| formula | space group | case | theory | remark | tantalum-181 axial hyperfine constant (A∥ − a)/2 [MHz] |
|---|---|---|---|---|---|
| HZO | Pc | Ta-N pair (Ta_Hf–N_O), polar orthorhombic phase, Hf and Zr in alternate (001) planes, charge +1, spin 1/2, on the O site with 2 Hf and 1 Zr at a mean 2.11 Å, about C1 symmetry, nucleus: Ta with 1 N at 2.00 Å and 6 O at 2.01 to 2.17 Å, part of the defect, 2.0 Å from the atom with the most spin | DD-PBE0 on HSE06 geometries | transition-metal guests' couplings missed their lab check; this charge is never the stable one; the isotropic part lacks core polarization | 2.33 |